Calculated properties

In<sub>7</sub>PAs<sub>6</sub> (#1), antimony substitutional on arsenic (site 2 of 6), substitution level 1/12 by MS1 (remark: doubtful: it includes the strain energy of another functional's geometry) => substitution energy 0.41 eV